Simulation summary

We ran r²SCAN+rVV10 on one NH3 molecule on free-standing monolayer h-BN with a triangular nine-atom hole (six B and three N) whose 9 rim atoms each carry one H (remark: r2SCAN+rVV10 missed its lab check on the few such cases measured) and found that its E(physisorbed system) − E(clean surface) − E(free adsorbate) is -0.430 eV and its energy barrier E$_{b}$ for crossing the membrane from the physisorption well is 0.20 eV. When atomic B on the ferromagnetic Co(0001) surface (2.1 B atoms/nm², most stable site) is calculated with rev-vdW-DF2 (remark: this method missed its lab check on pure metals), the reaction energy ΔE of BH$_{3}$(g) → B(ads) + 3/2 H$_{2}$(g) (ΔE < 0 exothermic) is -0.43 eV.